Task: estimate the mBEEF result for substitutional silicon on the phosphorus site (Si_P) (site 2 of 2) in RbP₂H₃O₆ in P-1, No. 2 (1 in every 4 substituted) (remark: doubtful: it includes the strain energy of another functional's geometry).
Answer: substitution energy E_sub 1.03 eV

Q: What does rev-vdW-DF2 give for Hf₄SeS₃Te₄ in Cm, No. 8?
A: The volume is 26.5 Å³ per atom.

Task: estimate the r2SCAN result for In₇GaP₇As in Pm, No. 6.
Answer: a 7.188 angstrom, b lattice parameter 4.142 angstrom and cell length c 13.63 angstrom

Task: estimate the M06-2X result for Ag₂CuTaTe₄ in P-42m, No. 111.
Answer: computed bandgap 3.93 eV

Q: What does PBEsol give for a (11-20) film of PdAgSn2 (about 10 Å thick, with Sb for the outermost Sn)?
A: The electron work function is 4.66 eV.

Q: What does PBEsol give for a neutral palladium vacancy defect (Vac_Pd) in CaPd₂Sn in P6₃/mmc, No. 194 (32 atoms/cell)?
A: The electronic density of states near the Fermi level (within about 0.4 eV) is 0.512 states/eV per atom.

Q: What does LDA give for a neutral yttrium vacancy defect (Vac_Y) (site 1 of 2) in Y₂ZnGa₃ in P3m1, No. 156 (relative to the pure elements, supercell of 24 atoms) (remark: doubtful: it includes the strain energy of another functional's geometry)?
A: The formation energy E_f is 2.94 eV.

Task: estimate the PBEsol result for the neutral carbon interstitial (Cᵢ) in Ca₂RhPt₃ in R-3m, No. 166 (relative to the pure elements, supercell of 24 atoms).
Answer: formation energy E_f 2.48 eV